First-principles data

When alpha-O₇V₂Zn₂ is calculated with r2SCAN, the rms displacement at 298 K (O, a) is 0.130 Å, the rms displacement at 298 K (O, b) is 0.118 Å and the rms displacement at 298 K (O, c) is 0.113 Å.
We ran r2SCAN+rVV10 on Ga2ZrI6 (space group R-3) (at 300 K) and found that its lattice thermal conductivity is 0.52 W/(m K), its isotopically pure lattice thermal conductivity is 0.52 W/(m K), its lattice thermal conductivity in 100 nm grains is 0.45 W/(m K), its lattice thermal diffusivity is 0.48 mm²/s, its isochoric heat capacity is 1.08 MJ/(m³ K) and its heat capacity weighted anharmonic linewidth percent of frequency is 4.3.
When CB electrons in cubic Br₃CaCs is calculated with r2SCAN + spin-orbit coupling, the highest power factor over relaxation time (300 K) is 18 ×10¹⁰ W/(m K² s), the highest power factor over relaxation time (600 K) is 50 ×10¹⁰ W/(m K² s) and the highest power factor over relaxation time (900 K) is 83 ×10¹⁰ W/(m K² s).
We ran r2SCAN on CrB-type SiY (space group Cmcm) (at 300 K) (remark: metallic, and in good metals electrons carry most of the heat; the lattice part leaves out scattering by electrons, so may be too high) and found that its electronic thermal conductivity by Wiedemann Franz at 300 K is 31 W/(m K), its lattice thermal conductivity (a) is 22 W/(m K), its lattice thermal conductivity (b) is 16 W/(m K) and its lattice thermal conductivity (c) is 21 W/(m K).